orthorhombic Hf4BC2 (space group Cmcm) by r²SCAN -> unscreened Drude plasma frequency ħω_p 3.03 eV, lowest unscreened intraband plasma energy over electric-field directions 2.35 eV, energy of the lowest-lying plasmon 19.93 eV, solar absorptance at zero transmittance 50 %, VLT (10 nm film) 29 %, width of the hyperbolic region 0.00 eV
BaPdInSi2 (space group I4mm) by r²SCAN -> unscreened Drude plasma frequency ħω_p 4.22 eV, lowest unscreened intraband plasma energy over electric-field directions 4.15 eV, energy of the lowest-lying plasmon 12.25 eV, localised surface plasmon Q factor (−ε1/ε2) for 633 nm light 0.42, solar absorptance at zero transmittance 38 %, VLT (10 nm film) 37 %
tetragonal Ba2Pt4Ga3Bi (space group P-4m2) by r²SCAN -> unscreened Drude plasma frequency ħω_p 3.97 eV, lowest unscreened intraband plasma energy over electric-field directions 2.04 eV, energy of the lowest-lying plasmon 11.76 eV, localised surface plasmon Q factor (−ε1/ε2) for 633 nm light 0.74, solar absorptance at zero transmittance 37 %, VLT (10 nm film) 32 %
rhombohedral LaPd4In2Sn (space group R-3m) by r²SCAN -> unscreened Drude plasma frequency ħω_p 5.26 eV, lowest unscreened intraband plasma energy over electric-field directions 4.06 eV, energy of the lowest-lying plasmon 11.67 eV, localised surface plasmon Q factor (−ε1/ε2) for 633 nm light 0.85, solar absorptance at zero transmittance 34 %, VLT (10 nm film) 44 %
MgHf2Ga2 (space group P4/mbm) by r²SCAN -> unscreened Drude plasma frequency ħω_p 2.41 eV, energy of the lowest-lying plasmon 14.93 eV, localised surface plasmon Q factor (−ε1/ε2) for 633 nm light 0.02, solar absorptance at zero transmittance 44 %, VLT (10 nm film) 23 %, width of the hyperbolic region 0.00 eV
orthorhombic ZrFeAl (space group Imma) by r²SCAN -> unscreened Drude plasma frequency ħω_p 3.66 eV, lowest unscreened intraband plasma energy over electric-field directions 2.91 eV, energy of the lowest-lying plasmon 17.33 eV, localised surface plasmon Q factor (−ε1/ε2) for 633 nm light 0.06, solar absorptance at zero transmittance 42 %, VLT (10 nm film) 24 %
orthorhombic La2Cu (space group Cmcm) by r²SCAN -> unscreened Drude plasma frequency ħω_p 3.65 eV, lowest unscreened intraband plasma energy over electric-field directions 3.00 eV, energy of the lowest-lying plasmon 10.63 eV, localised surface plasmon Q factor (−ε1/ε2) for 633 nm light 0.61, solar absorptance at zero transmittance 34 %, VLT (10 nm film) 26 %
La6O5N (space group C2/m) by r²SCAN -> unscreened Drude plasma frequency ħω_p 5.82 eV, lowest unscreened intraband plasma energy over electric-field directions 5.60 eV, energy of the lowest-lying plasmon 2.66 eV, width of the transparent window on the high-energy side of the plasmon 0.15 eV, localised surface plasmon Q factor (−ε1/ε2) for 633 nm light 2.6, solar absorptance at zero transmittance 26 %
orthorhombic ordered Sr0.5Ca0.5PdSn2 (space group Amm2) by r²SCAN -> unscreened Drude plasma frequency ħω_p 4.58 eV, lowest unscreened intraband plasma energy over electric-field directions 4.52 eV, energy of the lowest-lying plasmon 12.60 eV, solar absorptance at zero transmittance 45 %, VLT (10 nm film) 28 %, width of the hyperbolic region 0.00 eV
orthorhombic YMg4Al2 (space group Cmmm) by r²SCAN -> unscreened Drude plasma frequency ħω_p 5.09 eV, lowest unscreened intraband plasma energy over electric-field directions 4.99 eV, energy of the lowest-lying plasmon 12.30 eV, localised surface plasmon Q factor (−ε1/ε2) for 633 nm light 0.51, solar absorptance at zero transmittance 32 %, VLT (10 nm film) 17 %
tetragonal Pt6InBi (space group P4/mmm) by r²SCAN -> unscreened Drude plasma frequency ħω_p 2.22 eV, lowest unscreened intraband plasma energy over electric-field directions 2.12 eV, energy of the lowest-lying plasmon 21.71 eV, solar absorptance at zero transmittance 40 %, VLT (10 nm film) 12 %, width of the hyperbolic region 0.00 eV
orthorhombic LaNi3Pt2 (space group Cmmm) by r²SCAN -> unscreened Drude plasma frequency ħω_p 3.97 eV, lowest unscreened intraband plasma energy over electric-field directions 3.66 eV, localised surface plasmon Q factor (−ε1/ε2) for 633 nm light 0.20, solar absorptance at zero transmittance 38 %, VLT (10 nm film) 20 %, width of the hyperbolic region 0.00 eV
tetragonal Pd6CuAg (space group P4/mmm) by r²SCAN -> unscreened Drude plasma frequency ħω_p 6.23 eV, lowest unscreened intraband plasma energy over electric-field directions 6.11 eV, energy of the lowest-lying plasmon 7.47 eV, localised surface plasmon Q factor (−ε1/ε2) for 633 nm light 0.70, solar absorptance at zero transmittance 28 %, VLT (10 nm film) 25 %
tetragonal Ti4MnRh5 (space group P4/mmm) by r²SCAN -> unscreened Drude plasma frequency ħω_p 4.30 eV, lowest unscreened intraband plasma energy over electric-field directions 2.26 eV, energy of the lowest-lying plasmon 10.68 eV, solar absorptance at zero transmittance 45 %, VLT (10 nm film) 25 %, width of the hyperbolic region 0.00 eV
monoclinic Pd8PTe2 (space group C2/m) by r²SCAN -> unscreened Drude plasma frequency ħω_p 3.72 eV, lowest unscreened intraband plasma energy over electric-field directions 2.72 eV, localised surface plasmon Q factor (−ε1/ε2) for 633 nm light 0.08, solar absorptance at zero transmittance 43 %, VLT (10 nm film) 32 %, width of the hyperbolic region 0.00 eV
tetragonal Ta3PdAg (space group I4mm) by r²SCAN -> unscreened Drude plasma frequency ħω_p 4.25 eV, lowest unscreened intraband plasma energy over electric-field directions 2.64 eV, energy of the lowest-lying plasmon 12.83 eV, solar absorptance at zero transmittance 42 %, VLT (10 nm film) 19 %, width of the hyperbolic region 0.00 eV
orthorhombic La4NTeSe2 (space group Cmcm) by r2SCAN+rVV10 -> unscreened Drude plasma frequency ħω_p 2.19 eV, lowest unscreened intraband plasma energy over electric-field directions 1.66 eV, energy of the lowest-lying plasmon 12.02 eV, solar absorptance at zero transmittance 62 %, VLT (10 nm film) 70 %, width of the hyperbolic region 0.00 eV
orthorhombic ordered Hf0.75Ti0.25 (space group Imm2) by r²SCAN -> unscreened Drude plasma frequency ħω_p 3.94 eV, energy of the lowest-lying plasmon 17.42 eV, solar absorptance at zero transmittance 42 %, VLT (10 nm film) 17 %, width of the hyperbolic region 0.00 eV, mean imaginary dielectric constant ε₂ due to interband transitions at wavelengths of 800 to 2500 nm 34
Zr4RhPd (space group P4/mmm) by r²SCAN -> unscreened Drude plasma frequency ħω_p 4.15 eV, lowest unscreened intraband plasma energy over electric-field directions 3.43 eV, energy of the lowest-lying plasmon 11.71 eV, localised surface plasmon Q factor (−ε1/ε2) for 633 nm light 0.10, solar absorptance at zero transmittance 39 %, VLT (10 nm film) 18 %
hexagonal Pr7Ni3 (space group P63mc) by r²SCAN -> unscreened Drude plasma frequency ħω_p 1.82 eV, lowest unscreened intraband plasma energy over electric-field directions 1.72 eV, energy of the lowest-lying plasmon 11.37 eV, localised surface plasmon Q factor (−ε1/ε2) for 633 nm light 0.20, solar absorptance at zero transmittance 35 %, VLT (10 nm film) 20 %
Eu2Rh5B4 (space group Fmmm) by r²SCAN -> unscreened Drude plasma frequency ħω_p 2.53 eV, lowest unscreened intraband plasma energy over electric-field directions 2.36 eV, energy of the lowest-lying plasmon 13.24 eV, localised surface plasmon Q factor (−ε1/ε2) for 633 nm light 0.00, solar absorptance at zero transmittance 47 %, VLT (10 nm film) 25 %
tetragonal La2Cu4AlSn3 (space group P-4m2) by r²SCAN -> unscreened Drude plasma frequency ħω_p 4.53 eV, lowest unscreened intraband plasma energy over electric-field directions 3.70 eV, energy of the lowest-lying plasmon 13.34 eV, solar absorptance at zero transmittance 44 %, VLT (10 nm film) 26 %, width of the hyperbolic region 0.00 eV
trigonal Ni2BeSi2 (space group P-3m1) by r²SCAN -> unscreened Drude plasma frequency ħω_p 5.31 eV, lowest unscreened intraband plasma energy over electric-field directions 5.23 eV, energy of the lowest-lying plasmon 20.29 eV, solar absorptance at zero transmittance 50 %, VLT (10 nm film) 34 %, width of the hyperbolic region 0.00 eV
Cu2HfGa (space group Fm-3m) by r²SCAN -> unscreened Drude plasma frequency ħω_p 5.91 eV, energy of the lowest-lying plasmon 15.58 eV, interband absorption onset energy 0.57 eV, solar absorptance at zero transmittance 48 %, VLT (10 nm film) 26 %, mean imaginary dielectric constant ε₂ due to interband transitions at wavelengths of 800 to 2500 nm 6.7
tetragonal FeCo6 (space group I4/mmm) by r²SCAN -> unscreened Drude plasma frequency ħω_p 7.61 eV, lowest unscreened intraband plasma energy over electric-field directions 7.27 eV, energy of the lowest-lying plasmon 15.43 eV, localised surface plasmon Q factor (−ε1/ε2) for 633 nm light 0.09, solar absorptance at zero transmittance 30 %, VLT (10 nm film) 29 %
orthorhombic CaPd2Zn10 (space group Fmmm) by r²SCAN -> unscreened Drude plasma frequency ħω_p 5.96 eV, lowest unscreened intraband plasma energy over electric-field directions 5.53 eV, energy of the lowest-lying plasmon 11.86 eV, localised surface plasmon Q factor (−ε1/ε2) for 633 nm light 1.5, solar absorptance at zero transmittance 21 %, VLT (10 nm film) 29 %
hexagonal Y3RhSn3Ge2 (space group P-62m) by r²SCAN -> unscreened Drude plasma frequency ħω_p 3.80 eV, lowest unscreened intraband plasma energy over electric-field directions 3.21 eV, energy of the lowest-lying plasmon 14.59 eV, localised surface plasmon Q factor (−ε1/ε2) for 633 nm light 0.11, solar absorptance at zero transmittance 44 %, VLT (10 nm film) 24 %
orthorhombic Ca2YGa8 (space group Immm) by r²SCAN -> unscreened Drude plasma frequency ħω_p 4.35 eV, lowest unscreened intraband plasma energy over electric-field directions 2.06 eV, energy of the lowest-lying plasmon 13.47 eV, solar absorptance at zero transmittance 43 %, VLT (10 nm film) 20 %, width of the hyperbolic region 0.23 eV
orthorhombic CaIn4 (space group Imma) by r²SCAN -> unscreened Drude plasma frequency ħω_p 5.91 eV, lowest unscreened intraband plasma energy over electric-field directions 5.55 eV, energy of the lowest-lying plasmon 11.30 eV, localised surface plasmon Q factor (−ε1/ε2) for 633 nm light 1.6, solar absorptance at zero transmittance 18 %, VLT (10 nm film) 20 %
cubic ScFe4Zn (space group F-43m) by r²SCAN -> unscreened Drude plasma frequency ħω_p 3.73 eV, energy of the lowest-lying plasmon 14.57 eV, localised surface plasmon Q factor (−ε1/ε2) for 633 nm light 0.22, solar absorptance at zero transmittance 37 %, VLT (10 nm film) 25 %, mean imaginary dielectric constant ε₂ due to interband transitions at wavelengths of 800 to 2500 nm 53
tetragonal ZrCo2RuB (space group P4/mmm) by r²SCAN -> unscreened Drude plasma frequency ħω_p 2.66 eV, lowest unscreened intraband plasma energy over electric-field directions 2.16 eV, energy of the lowest-lying plasmon 14.79 eV, solar absorptance at zero transmittance 48 %, VLT (10 nm film) 15 %, width of the hyperbolic region 0.00 eV
monoclinic NiIr3Sb8 (space group P2/m) by r²SCAN -> unscreened Drude plasma frequency ħω_p 3.66 eV, lowest unscreened intraband plasma energy over electric-field directions 2.55 eV, energy of the lowest-lying plasmon 18.31 eV, solar absorptance at zero transmittance 51 %, VLT (10 nm film) 25 %, width of the hyperbolic region 0.00 eV